Calculated properties

| compound | symmetry | case | measured | theory | result |
|---|---|---|---|---|---|
| CO2 | Pnma, orthorhombic | at 3 GPa | - | HSE06+D3 | calculated VBM–CBM gap 8.60 eV |
| Rb2Na2MgZn3As4 | Fmm2, orthorhombic | at 3 GPa | - | DFT-r2SCAN | calculated VBM–CBM gap 0.88 eV |
| Ga4Al3As7 | R3m | - | - | HISS | CBM effective mass 0.34 mₑ |
| Zn2Cd2STe3 | C2 | - | - | PBEsol+D3 | E_f -0.36 eV atom⁻¹ |
| TiTaWAl | F-43m, cubic | - | - | DFT-HSE06 | atomic volume 16.3 A^3/atom |
| PtPd3Mn4 | I4/mmm, tetragonal | - | - | PBEsol+DMFT | largest long-lived d-shell local moment in the paramagnetic state 3.965 Bohr magnetons; largest instantaneous d-shell moment m_inst 4.052 Bohr magnetons |
| Rh3PtGa2 | P2/m, monoclinic | +3% biaxial strain in the (001) plane | - | HISS | DOS near EF (about ±0.2 eV) 0.430 states/eV per atom; E_strained − E_unstrained 26.06 meV atom⁻¹; mean in-plane stress σ∥ (positive = tensile) 9.057 GPa |
| beta-WO3 | Pbcn, orthorhombic | at 12 GPa | WO3 (P21/c): band gap = 2.8 eV (n-type) | M08-SO | calculated VBM–CBM gap 6.07 eV |